Calculated properties

r2SCAN on HSE06 geometries gives vanadium (V, which isn't a vacancy) on Si's site next to interstitial F in 4H-SiC (P63mc) (4H polytype, charge -1, spin 1/2, on the hexagonal site of Si, about Cs symmetry, nucleus: Si with 1 F at 1.88 Å and 4 C at 1.91 to 1.94 Å, 3.08 Å from the atom with the most spin, mean of 2 alike) (remark: the isotropic part lacks core polarization) a Si-29 contact hyperfine constant of -31.7 MHz and an anisotropic HF interaction constant b for ²⁹Si (defined by A∥ = a + 2b) of -1.92 MHz. r2SCAN+rVV10 predicts that the band of the antisymmetric C-H stretch of CH3 bonded to Al (2 modes per cell) at the reacting site after the step AlMe3 → AlMe2* + Me* on Mo(110) (clean) (cell covering 1.1 square nanometres) (remark: not checked against measurements; the product may have lower forms) has an IR intensity per cell with the field normal to the surface of 0.8 km/mol. r2SCAN predicts that a freestanding 3.02-nm-thick (0001)-oriented thin film of hexagonal molybdenum phosphide (MoP) (No. 187) (19 atomic layers thick, Mo-terminated top and bottom, top side covered with 5.5 ordered F adatoms per nm², current in the [11-20] direction at 300 K, site-projected within atomic spheres) has a fraction of the ballistic conductance carried by layer 12 from the top (P) of 0.4 %, a fraction of the ballistic conductance carried by layer 13 from the top (Mo) of 7.6 %, a fraction of the ballistic conductance carried by layer 14 from the top (P) of 0.4 %, a fraction of the ballistic conductance carried by layer 15 from the top (Mo) of 8.2 %, a fraction of the ballistic conductance carried by layer 16 from the top (P) of 0.5 % and a fraction of the ballistic conductance carried by layer 17 from the top (Mo) of 11.2 %. r2SCAN gives a Zn atom (bonded to 4 O; 3.15 Å from the defect) at interstitial H (charge -1; as H on metal; nearest metals Zn at 1.7 Å, Ga at 1.8 Å, Zn at 3.1 Å, Zn at 3.2 Å and Ga at 3.2 Å) in amorphous oxide of Ga and Zn in the atomic ratio 1:1 (remark: such values missed their lab check; a learned potential made the glass; usually not the lowest form at this charge; the sign means little, as η is near 1) a C_Q (e²qQ/h) of ⁶⁷Zn of 24.8 MHz and an EFG asymmetry parameter η of 0.91. rev-vdW-DF2 gives Rh(100) with adsorbed OCCHCO a total net Bader charge summed over the adsorbate atoms of -0.72 e, a work function shift on adsorption at 1 adsorbate per 1.16 nm² of 0.13 eV and a highest harmonic vibrational frequency of the adsorbate of 3018 cm-1. HSE06 on r2SCAN geometries predicts that a Ga atom (bonded to 4 O at 1.82 to 1.88 Å) (the higher in coupling of 2 such) in amorphous oxide with a metal composition of In:Ga:Zn = 1:4:1 (quenched sample no. 5, free of defects) (remark: such values missed their lab check; a learned potential made the glass) has a gallium-71 quadrupolar coupling C_Q of 11.3 MHz. HSE06//r2SCAN+rVV10 gives mono-H-terminated Ge(100)-(2×1) (one H bonded to each dimer atom) following adsorption of 0.8 HF per nm² (simulation cell with a 1.28 nm² cross-section parallel to the surface) (remark: a rebuilt layer, which a real surface needn't reach; r2SCAN+rVV10 missed its lab check on level shifts) an E_v of the slab's upper half relative to E_vac of -5.40 eV and a lowest unoccupied eigenvalue of the upper half of the slab, aligned to the vacuum level of -3.50 eV. r2SCAN on r2SCAN+rVV10 geometries gives an F atom (in F5W; bonded to W, and to Hf of the surface; F-W 2.13 Å, F-surface Hf 2.17 Å) of the adsorbed product of the step WF6 → WF5* + F* on pristine monoclinic HfO2(-111) (surface coverage 0.76 nm⁻²) (remark: the product may have lower forms) a F Bader charge (ground state) of -0.72 e, a final-state partial charge on F from Bader analysis, including the charge of the core hole of -0.01 e and an adsorbate Bader electron gain in the core-hole state (overstates charge transfer) of 0.26. r2SCAN gives CoAl (Pm-3m) (under a constant hydrostatic pressure of 4 GPa, in tension along [100], other stresses relaxed, stress and strain counted from the hydrostatic state) (remark: run without spin, though a magnetic state lies lower at the highest stress; past the first instability in r2SCAN) an interatomic distance for the most elongated Co–Co neighbor pair under 42.5% tensile strain of 3.993 Å, an interatomic distance for the most elongated Co–Co neighbor pair under 45% tensile strain of 4.063 Å, an interatomic distance for the most elongated Co–Co neighbor pair under 47.5% tensile strain of 4.133 Å, an interatomic distance for the most elongated Co–Co neighbor pair under 50% tensile strain of 4.203 Å, an interatomic distance for the most elongated Co–Co neighbor pair under 52.5% tensile strain of 4.273 Å and an interatomic distance for the most elongated Co–Co neighbor pair under 55% tensile strain of 4.343 Å. PBEsol at r2SCAN's lattice predicts that an oxygen–oxygen defect pair (OP–OP) in zinc-blende indium phosphide (charge +2, C2v symmetry, local vibrational mode: the highest of 6, shared by the defect's O and O) (remark: the structure may be metastable in r2SCAN) has a harmonic vibrational frequency (64-site supercell, single k-point) of 405 cm-1. r2SCAN gives Se-substituted BP (F-43m, P-site dopant fraction 6.25%, dopant concentration 2.7×10²¹ cm⁻³) (periodically repeated neutral dopants, lattice constants fixed at the undoped r2SCAN values, no SOC) (remark: not checked against measurements) a number of free electrons per dopant atom of 1. rev-vdW-DF2 gives an ordered monolayer of the thiol C12H10S (R-SH → RS* + ½ H2, R = biphenyl-4-yl) on unmodified nickel (111) (grafting density 4.81 molecules/nm², 2 per simulation cell) (remark: this kind of calculation missed its lab check; such tilts were far too large) an average tail tilt angle from the surface normal of 16 deg. PBEsol on HSE06 geometries gives a germanium–tantalum defect pair (GeZr–TaZr) in monoclinic zirconium dioxide (No. 14) (charge 0, spin 1/2, about C1 symmetry, nucleus: Zr with 7 O at 2.05 to 2.28 Å, 3.65 Å from the atom with the most spin) (remark: hardly checked against measurements for such a metal; this charge is never the stable one; the isotropic part lacks core polarization) an anisotropic component (A∥ − A_iso)/2 of the ⁹¹Zr hyperfine tensor of -1.55 MHz. r2SCAN-D4//rev-vdW-DF2 predicts that solid Zr(C20H29)(C7H7) (C20H29 has SMILES c1c(C2CCCC2)c[c-](C2CCCC2)c1C1CCCC1, C7H7 has SMILES C1=CC=C[CH-]C=C1) (molecular crystal, space group Pna21, 8 formula units per primitive cell, an ordered model of a disordered crystal) (remark: the same calculation in rev-vdW-DF2 missed its lab check on differences between like compounds) has an electronic energy change on sublimation (no vibrational terms) of 145.6 kJ/mol, a Δ_subH at 298 K (approximated by static Δ_subE − 2RT) of 140.7 kJ/mol and a static sublimation energy (D4 dispersion term only) of 99.5 kJ/mol. PBEsol on r2SCAN geometries gives Re_i diffusion in tetragonal Nb4N3 (No. 139) (remark: not checked against measurements; a lower path may be missing) a migration barrier within the (001) plane of 2.63 eV, a migration barrier in all three dimensions of 3.15 eV and a transition-state solution energy of Re, highest saddle, vs. elemental bulk Re of 9.88 eV. rev-vdW-DF2 predicts that the band of the rock of CH3 bonded to Si (mixed with the antisymmetric Si-C stretch of CH3 bonded to Si; motion of the slab's own bonds; the 3rd highest in wavenumber of 3 such; 2 modes per cell) at the reacting site before the step O-SiMe3* + SiH2(NEt2)2 → O-SiH2(NEt2)* + SiMe3(NEt2) (earlier: SiMe3(NMe2) binds at O-H and loses NMe2 as HNMe2) on α-cristobalite SiO2(101) with 4.9 single silanols per nm² (1.6 nm² cell) (remark: not checked against measurements; less sure, as it couples to atoms that were held) has an IR intensity per cell with the field normal to the surface of 0.2 km/mol. r2SCAN+rVV10 predicts that NH2/H-terminated GaN(10-10) (NH2 on every top Ga, H on every top N) with 6.1 HF nm⁻² adsorbed (simulation cell with a 0.99 nm² cross-section parallel to the surface) has an initial-state mean Bader charge of the surface nitrogen atoms that go on to bond 1 added H of -1.31 e and an avg. Bader partial charge, surface N carrying 1 added H, after modification of -1.24 e. BEEF-vdW on rescaled rev-vdW-DF2 geometries gives subsurface N_i in NiAl(100) (Al termination) (adsorbate density 10.6 N nm⁻² (7/cell), lowest-energy position of the weakest-bound atom for depths from 2.15 to 4.3 Å, remaining adsorbates on the surface) (remark: the same calculation in rev-vdW-DF2 missed its lab check on pure metals) an energy referenced to nitrogen adsorbed on the surface of 3.22 eV. r2SCAN predicts that Pca2₁ HfO2 with 6.25% Y on cation sites and compensating vacancies on 1.56% of O sites, dopants filling adjacent cation planes perpendicular to the b axis in turn (0 GPa, relaxed Hf30Y2O63 supercell, single domain, 1-axis on the long axis, 3-axis on the polarization vector as defined from cubic fluorite) (remark: not checked against measurements) has a piezoelectric coefficient e33 of -1.40 C/m², a piezoelectric coefficient e31 of -1.81 C/m², a piezoelectric coefficient e32 of -1.53 C/m², a piezoelectric coefficient e15 of -0.30 C/m² and a piezoelectric coefficient e24 of 0.57 C/m². r2SCAN with HSE06 band edges gives interstitial Pd in InAl3As4 (P-43m) (an ordered alloy) (remark: a lower state may be missing) a maximum stable charge state, q_max of 1 e and a lowest thermodynamically stable charge state of 0.00 e. PBE0-D3(BJ)/SMD//B3LYP-D4 predicts that H3PO4-mediated Si–N bond scission in the SiCN model cluster Si(OH)3-N(CH3)SiH3 in water (1 M etchant, 3 more waters treated explicitly, associative channel) (remark: this method missed its lab check; the change with temperature is unreliable; ωB97M-V's Si-N barriers are far below those from measured etch rates) has a log10(k_Eyring/s⁻¹) per bond at 80 °C with 1 mol/L etchant of 6.4 and a log10(k_Eyring/s⁻¹) per bond at 160 °C with 1 mol/L etchant of 5.5. r2SCAN predicts that osmium incorporated on the nitrogen sublattice (Os_N) in hexagonal vanadium nitride (VN) (No. 187) (Δμ_i ≤ 0 and vacancy E_f ≥ 0 as the only bounds on the rich limits, no limits from other compounds) (remark: not checked against measurements) has a dissolution energy of Os from bulk Os (V-rich) of 8.44 eV and a dissolution energy of Os from bulk Os (N-rich) of 11.15 eV. r2SCAN+rVV10 gives a single bromine atom on a pristine suspended single-layer 1H-WS2 membrane (at the TS for diffusion through the layer) (remark: bonds of the sheet break open; new bonds form within the sheet) a total magnetic moment of 1 Bohr magnetons. r2SCAN on r2SCAN+rVV10 geometries gives a surface Al atom (bonded to H and 9 Al; level with the adsorbate-free surface's top heavy atom) beside the adsorbed product of the step B2H6 → H* + B2H5* (B2H6 dissociates at its B-H bond) on bare Al(111) (coverage 0.91 per nm²) (remark: the product may have lower forms) an Al Bader charge (ground state) of 0.37 e and a final-state partial charge on Al from Bader analysis, including the charge of the core hole of -1.01 e. HSE06 on r2SCAN geometries predicts that interstitial Na at the Frank partial of interstitial type in Si (Fd-3m) (Burgers vector 1/3⟨111⟩, line along ⟨110⟩, fault plane (111), core structure: 5/7 ring, with every atom fourfold, one defect per 15.4 Å of line) (remark: not checked against measurements) has a thermodynamically stable defect charge state at the core, midgap Fermi level of 1 e and a stable q (bulk site, E_F − E_V = E_g/2) of 1 e. rev-vdW-DF2 gives the reaction Al(hfac)* → Al* + hfac* on Al-terminated θ-CuAl2(001) precovered with 8.2 F per nm² (1.83 nm² cell, hfac: hexafluoroacetylacetonate) (remark: this method missed its lab check on clean surfaces' barriers; the barrier may be too high, as the path starts above the reactants' lowest state; the surface itself rearranges; the layer rearranges into a higher form than its reference, and a lower one may exist; may include a further rebuilding of the surface; the clean surface's cell may differ in width; it binds differently on the clean surface) a change in transition-state energy from the clean surface, with both energies relative to the gas of 1.62 eV. r2SCAN+rVV10 gives monoclinic Hf0.5Zr0.5O2, space group P21/c, with Sr on 6.25% and Ta on 12.5% of cation sites (stress-free, Hf13Zr13Ta4Sr2O64 SQS supercell, one configuration) a mass density ρ of 8.080 g/cm³ and an effective polar vibrational mode frequency of 333 cm-1. transition-state theory on r2SCAN+rVV10 gives the reaction Si-H + H2S → Si-SH + H2 of one molecule with one Si-H bond in hydrogenated amorphous silicon, with 10% H (modelled as H12Si108) (at one 1.49 Å bond picked as typical, with the attacked Si bonded to 1 H and 3 Si, and the leaving H to 1 Si) (remark: not checked against measurements; a learned potential made the glass; other bonds change too; may be several orders of magnitude too high; includes the molecule's move from another atom, where it may react more easily; no tunnelling or back reaction) a log10(k/s⁻¹) at 25 °C, with the molecule already next to the bond of 4.9. ωB97M-V//ωB97X-D3(BJ) predicts that the gas-phase protolysis MoCl4F + HF → MoCl3F2 + HCl (remark: this method missed its lab check on activation energies) has a 298 K activation enthalpy for the doublet channel measured from the separated-reactant asymptote of 8.4 kJ/mol. HSE06 gives platinum incorporated on the hafnium sublattice (PtHf) in ordered Hf0.5Zr0.5O2 (No. 7) (polar orthorhombic phase, Hf and Zr in alternate (001) planes, charge +1, spin 1/2, about C1 symmetry, nucleus: Pt with 6 O at 1.92 to 2.06 Å, part of the defect, 1.92 Å from the atom with the most spin) (remark: transition-metal guests' couplings missed their lab check; the orbital term is left out, and may be large) an anisotropic ¹⁹⁵Pt hyperfine coupling constant b (A∥ = a + 2b) of -128 MHz. r2SCAN+rVV10 gives the etch step (*N)SiF3 + H2O(g) → *NH + SiF3(OH)(g) (H2O breaking the last Si-N back bond; once the site has reacted with 2 HF) on β-Si3N4(0001) surface with 6.0 F atoms and 6.0 NH groups per nm² (computational cell spanning 1.50 nm² in the surface plane) a final-state length of the newly formed N–H bond of 1.01 Å. r2SCAN-D4/SMD//B3LYP-D4 gives the aqueous cleavage of the Si-O bond of Si(OH)3-OB(OH)3⁻ (a cluster model of borosilicate glass) by H2F3⁻ (3 further explicit waters, etchant at 1 mol/L, associative path) (remark: this method missed its lab check; the change with temperature is unreliable; continuum solvation is poor at so high a charge) a log10(k_Eyring/s⁻¹) per bond at 80 °C with 1 mol/L etchant of 5.7.